CsEr$_6$CI$_{12}$ (space group R$\bar{3}$, No. 148) was studied in r2SCAN+rVV10, where its n-type DOS effective mass equals 4.1 mₑ, its CB effective density of states at 300 K equals 2.1e+20 cm⁻³, its E(next same-spin CB) − E(lowest CB) equals 0.00 eV, its hole effective mass m$_h$* equals 7.8 mₑ, its DOS effective mass m*$_{DOS}$ (holes) equals 11 mₑ and its effective density of states at the valence band edge at 300 K equals 8.6e+20 cm⁻³.

Within r2SCAN+rVV10, Cs2CuCmBr6 (space group Fm-3m) is found to have an n-type DOS effective mass of 23 mₑ, a CB effective density of states at 300 K of 2.7e+21 cm⁻³, an E(next same-spin CB) − E(lowest CB) of 0.11 eV, a hole effective mass m$_h$* of 1.4 mₑ, a DOS effective mass m*$_{DOS}$ (holes) of 4.3 mₑ and an effective density of states at the valence band edge at 300 K of 2.2e+20 cm⁻³.

Within r2SCAN+U, U$_3$O$_8$ (space group Cmmm, No. 65) is found to have an n-type DOS effective mass of 27 mₑ, a CB effective density of states at 300 K of 3.4e+21 cm⁻³, an E(next same-spin CB) − E(lowest CB) of 0.00 eV, a hole effective mass m$_h$* of 42 mₑ, a DOS effective mass m*$_{DOS}$ (holes) of 16 mₑ and an effective density of states at the valence band edge at 300 K of 1.6e+21 cm⁻³.

Within r2SCAN+rVV10, C$_{28}$H$_{24}$N$_8$O$_{10}$Zn (space group P$\bar{1}$, No. 2) is found to have an n-type DOS effective mass of 8.6 mₑ, a CB effective density of states at 300 K of 6.3e+20 cm⁻³, an energy difference between the first and second conduction bands of 0.45 eV, a hole effective mass m$_h$* of 20 mₑ, a DOS effective mass m*$_{DOS}$ (holes) of 11 mₑ and an effective density of states at the valence band edge at 300 K of 9.3e+20 cm⁻³.

GaCmO3 (space group Pnma) was studied in r2SCAN, where its n-type DOS effective mass equals 0.39 mₑ, its CB effective density of states at 300 K equals 6.2e+18 cm⁻³, its E(next same-spin CB) − E(lowest CB) equals 0.69 eV, its hole effective mass m$_h$* equals 6.6 mₑ, its DOS effective mass m*$_{DOS}$ (holes) equals 14 mₑ and its effective density of states at the valence band edge at 300 K equals 1.3e+21 cm⁻³.

Tl3Pr2NdTe6 (space group C2/m) was studied in r2SCAN+rVV10, where its n-type DOS effective mass equals 2.0 mₑ, its CB effective density of states at 300 K equals 7e+19 cm⁻³, its energy difference between the first and second conduction bands equals 0.25 eV, its hole effective mass m$_h$* equals 0.23 mₑ, its DOS effective mass m*$_{DOS}$ (holes) equals 0.22 mₑ and its effective density of states at the valence band edge at 300 K equals 2.5e+18 cm⁻³.

In$_2$S$_3$ (space group Cc, No. 9) was studied in r2SCAN+rVV10, where its n-type DOS effective mass equals 0.22 mₑ, its CB effective density of states at 300 K equals 2.6e+18 cm⁻³, its energy difference between the first and second conduction bands equals 1.14 eV, its hole effective mass m$_h$* equals 1.2 mₑ, its DOS effective mass m*$_{DOS}$ (holes) equals 2.0 mₑ and its effective density of states at the valence band edge at 300 K equals 7.3e+19 cm⁻³.

Within r2SCAN+rVV10, BaTe$_2$ (space group I4/mcm, No. 140) is found to have an n-type DOS effective mass of 1.7 mₑ, a CB effective density of states at 300 K of 5.4e+19 cm⁻³, an energy difference between the first and second conduction bands of 0.64 eV, a hole effective mass m$_h$* of 0.42 mₑ, a DOS effective mass m*$_{DOS}$ (holes) of 0.54 mₑ and an effective density of states at the valence band edge at 300 K of 9.8e+18 cm⁻³.

Ni(IO$_3$)$_2$ (space group P2$_1$, No. 4) was studied in r2SCAN, where its n-type DOS effective mass equals 9.8 mₑ, its CB effective density of states at 300 K equals 7.7e+20 cm⁻³, its E(next same-spin CB) − E(lowest CB) equals 0.00 eV, its hole effective mass m$_h$* equals 20 mₑ, its DOS effective mass m*$_{DOS}$ (holes) equals 14 mₑ and its effective density of states at the valence band edge at 300 K equals 1.3e+21 cm⁻³.

K7SrLu2B15O30 (space group R32) was studied in r2SCAN, where its n-type DOS effective mass equals 0.62 mₑ, its CB effective density of states at 300 K equals 1.2e+19 cm⁻³, its energy difference between the first and second conduction bands equals 0.97 eV, its hole effective mass m$_h$* equals 4.4 mₑ, its DOS effective mass m*$_{DOS}$ (holes) equals 9.7 mₑ and its effective density of states at the valence band edge at 300 K equals 7.6e+20 cm⁻³.

Ag2PdF6 (space group P42/mnm) was studied in r2SCAN, where its n-type DOS effective mass equals 4.3 mₑ, its CB effective density of states at 300 K equals 2.2e+20 cm⁻³, its energy difference between the first and second conduction bands equals 0.00 eV, its hole effective mass m$_h$* equals 4.8 mₑ, its DOS effective mass m*$_{DOS}$ (holes) equals 11 mₑ and its effective density of states at the valence band edge at 300 K equals 9.2e+20 cm⁻³.

Within r2SCAN+U, TlCrMoF$_6$ (space group C2/c, No. 15) is found to have an n-type DOS effective mass of 15 mₑ, a CB effective density of states at 300 K of 1.4e+21 cm⁻³, an E(next same-spin CB) − E(lowest CB) of 0.00 eV, a DOS effective mass m*$_{DOS}$ (holes) of 24 mₑ, an effective density of states at the valence band edge at 300 K of 3e+21 cm⁻³ and a valence-band separation E$_{v1}$ − E$_{v2}$ within the VBM spin channel of 0.00 eV.